crystal & space group & theory & real relative permittivity (n² − k²) at 633 nm & dielectric loss factor ε″ at 633 nm wavelength \\
\hline
C49 TiGe$_{2}$ & - & r2SCAN & 10 & 29 \\
tetragonal Sc$_{3}$ZrPt$_{12}$ & P4/mmm, #123 & r2SCAN & 20 & 34 \\